Computed values

[rigid-ion Morse (force field)] TiSiO4 [F-43m], started as F-43m: G_VRH = 34.39 GPa, Hill-averaged Young's modulus = 93.32 GPa, elastic stiffness coefficient c11 = 132.7 GPa, elastic stiffness coefficient c12 = 96.51 GPa, elastic stiffness coefficient c44 = 52.79 GPa, ν_H = 0.357
[PET-OMat-S (machine-learned potential)] antiperovskite Cr3GaN [Pm-3m]: G_VRH = 81.91 GPa, Hill-averaged Young's modulus = 215.8 GPa, elastic stiffness coefficient c11 = 353.4 GPa, elastic stiffness coefficient c12 = 118.0 GPa, elastic stiffness coefficient c44 = 64.04 GPa, ν_H = 0.317
[DFT-r2SCAN] YScInN₃ [P3m1]: G_VRH = 109.8 GPa, Hill-averaged Young's modulus = 275.4 GPa, elastic stiffness coefficient c11 = 361.4 GPa, elastic stiffness coefficient c12 = 111.7 GPa, elastic stiffness coefficient c13 = 93.64 GPa
[SevenNet-0 (machine-learned potential)] CaPbPt₃O₈ [R3m]: G_VRH = 37.89 GPa, Hill-averaged Young's modulus = 102.6 GPa, elastic stiffness coefficient c11 = 187.3 GPa, elastic stiffness coefficient c12 = 107.2 GPa, elastic stiffness coefficient c13 = 83.82 GPa, elastic stiffness coefficient c33 = 144.4 GPa
[PET-OMat-S (machine-learned potential)] cadmium tin arsenide [P4̄m2]: G_VRH = 18.44 GPa, Hill-averaged Young's modulus = 48.48 GPa, energy relative to the I4̄2d phase = 14.78 meV per atom, ν_H = 0.314, polycrystalline longitudinal elastic wave velocity v_l = 3.568 km/s, aggregate shear-wave velocity V_S = 1.857 km/s; vs experiment: CdSnAs2 (I-42d): Young's modulus 75 GPa, transverse speed of sound 2.06 km/s
[PET-OMat-S (machine-learned potential)] TiCoBi [F4̄3m]: G_VRH = 58.12 GPa, Hill-averaged Young's modulus = 151.0 GPa, elastic stiffness coefficient c11 = 230.2 GPa, elastic stiffness coefficient c12 = 72.27 GPa, elastic stiffness coefficient c44 = 47.26 GPa, ν_H = 0.299
[SevenNet-0 (machine-learned potential)] ScGaAl₂Sb₄ [P4/mmm]: G_VRH = 17.38 GPa, Hill-averaged Young's modulus = 47.14 GPa, elastic stiffness coefficient c11 = 87.75 GPa, elastic stiffness coefficient c12 = 70.46 GPa, elastic stiffness coefficient c13 = 21.78 GPa, elastic stiffness coefficient c33 = 94.52 GPa
[DFT-PBEsol] platinum diphosphide [C2/c] (remark: doubtful): G_VRH = 75.57 GPa, Hill-averaged Young's modulus = 192.8 GPa, ν_H = 0.275, polycrystalline longitudinal elastic wave velocity v_l = 5.313 km/s, aggregate shear-wave velocity V_S = 2.958 km/s, θ_D from the mean sound velocity = 385.4 K